Simulation summary

We ran AM05 on MgS (space group Fm-3m) (in the MgSe lattice) and found that its calculated energy gap is 2.43 eV.
We ran DFT (PBE) on CuAg2Co (space group R3m) (uniaxially strained by -3% along [0001], zero transverse strain) and found that its calculated energy gap is 0.00 eV.
When defect chalcopyrite Al2HgSe4 is calculated with HSE06@PBE, the calculated energy gap is 2.39 eV.
We ran GFN1-xTB (tight binding) on willemite-II Si3N4 (space group I-43d) (+2% uniaxial strain along [001]) and found that its calculated energy gap is 4.52 eV. When unstrained Si3N4 (amorphous) is measured, the band gap is 5.0 eV (298 K).
We ran GW (G0W0 from PBE) on rhombohedral KNbO3 (space group R3m) and found that its calculated energy gap is 3.84 eV.
When Ge2SiN4 (space group Cc) is calculated with HSE06@PBE, the calculated energy gap is 3.79 eV.
When ordered Al0.5Ga0.5As (space group Ima2) is calculated with DFT (PBE), the calculated energy gap is 0.75 eV.
We ran DFT (PBE) on Cs2LiInCl6 (space group Fm-3m) (at 1.5 GPa) and found that its calculated energy gap is 2.83 eV.
When AlIn2As3 (space group Imm2) (in the In2GaAs3 lattice) is calculated with r2SCAN meta-GGA, the calculated energy gap is 0.79 eV.
We ran DFT (PBE) on ordered Ta0.5Nb0.5P (space group Pmm2) (uniaxially strained by +1.6% along [010], zero transverse strain) and found that its calculated energy gap is 0.00 eV.
When Nb3MoRu5Co3 (space group Pmm2) (-1% uniaxial strain along [001]) is calculated with DFT-LDA, the calculated energy gap is 0.00 eV.
We ran B3LYP on LuYLa2O6 (space group Pm) and found that its calculated energy gap is 5.56 eV.